First-principles data

[r²SCAN+rVV10] a free-standing (10-10) film of 8 cation layers cut from α (corundum, R-3c) Al2O3, indexed on a 4.8 × 4.8 × 13.0 Å cell, 2×1 cell, bare, doped with 2 Mg for Al and 1 O vacancy per 123 Å² cell, dopants in the outermost cation layer (remark: not checked against measurements): layer-resolved mean bond-vector change on doping, cation layer 7 from the dopant side = 0.01 Å, layer-resolved mean bond-vector change on doping, cation layer 8 from the dopant side = 0.00 Å
[r²SCAN+rVV10] free-standing (0001)-cut membrane of corundum-structured Al2O3 (R-3c) comprising 7 cationic layers, surface-doped with 1 In for Al per 78 Å² cell (outermost cation layer), 2×2, clean, cell for indices 4.8 × 4.8 × 13.0 Å (remark: not checked against measurements): layer-resolved mean bond-vector change on doping, cation layer 7 from the dopant side = 0.00 Å
[r²SCAN+rVV10] (0001) slab in vacuum with 7 cation layers cleaved from bulk wurtzite GaN (space group P6_3mc), 2×2 lateral cell, 3 adsorbed OH⁻ on the positive polar face and 3 H⁺ on the negative one, 1 Sc on Ga sites per 35 Å² in the central layers of the film (remark: not checked against measurements): mean doping-induced bond-vector change in cation layer 7 from the positive polar face = 0.00 Å